First-principles data

We ran r2SCAN+rVV10 on KLiSnAs2 (C2/m) and found that its electron effective mass along b is 0.067 m0, its effective mass m_n* for electrons 10° away from [101] is 0.18 m0 and its effective mass m_n* for electrons 9° away from [10−1] is 0.36 m0.
We ran r2SCAN on BaSn(AsO4)2 (P-3) and found that its m_e* (∥ ab) is 0.46 m0 and its electron effective mass along [001] is 0.53 m0.
When Bi6O8S (R-3) is calculated with r2SCAN, the m_e* (∥ ab) is 0.54 m0 and the electron effective mass along [001] is 0.50 m0.
When Ba4In6O13 (Iba2) is calculated with r2SCAN, the electron effective mass along [001] is 0.28 m0, the electron effective mass along the a axis is 0.30 m0 and the electron effective mass along b is 0.30 m0.